Simulation summary

alpha-cristobalite GeO2 [P41212], +2% uniaxial strain along [100]
functional: hybrid DFT (HSE06)
computed band gap Eg: 5.52 eV
observed: unstrained GeO2 (amorphous): optical gap = 5.63 eV